First-principles data

| crystal | system | theory | remark | result |
|---|---|---|---|---|
| SiMe3(NEt2) adsorbed on amorphous SiO2 with 4.1 Si-CH3 per nm² | undissociated, 0.69 molecules/nm² | r2SCAN+rVV10 | one small patch, and a learned potential made the glass | minimum nonbonded H(ads)···H(surf) distance 2.00 angstrom |
| H2O2 on 1 ML H-capped Si(111) (one H atop each top Si) | undissociated, 0.87 molecules/nm² | r2SCAN+rVV10 | at best metastable, as a reacted form is lower in r2SCAN+rVV10 | minimum nonbonded H(ads)···H(surf) distance 1.88 angstrom; largest change in O-H bond length on adsorption 0.006 angstrom; maximum change in O–O bond length upon adsorption -0.002 angstrom |
| SiH2(NEt2)2 adsorbed on TiN(111), with a full layer of NH in the places of the next N | undissociated, 0.68 molecules/nm² | r2SCAN+rVV10 | an idealized termination | minimum nonbonded H(ads)···H(surf) distance 2.01 angstrom |
| SiHMe3 adsorbed on amorphous Al2O3 with 7.2 OH per nm² | undissociated, 0.90 molecules/nm² | r2SCAN+rVV10 | one small patch, and a learned potential made the glass; the surface is metastable, as it has a lower form | minimum nonbonded H(ads)···H(surf) distance 1.95 angstrom; largest change in Si-C bond length on adsorption 0.014 angstrom |